Simulation summary

[r2SCAN] magnesium metavanadate (MgV₂O₆) (C2/m): d_max from V to its first coordination shell = 2.073 angstrom
[HSE06+D3] yttrium vanadium sulfide (YVS₄) (P1̄), P = 3 GPa: d_max from V to its first coordination shell = 2.145 angstrom, volumetric change = -11.85 %